According to M08-SO, the gallium aluminum phosphide GaAl₅P₆ [P4̄m2, tetragonal] (pressure: 3 GPa) has a theoretical smallest direct gap of 4.112 eV.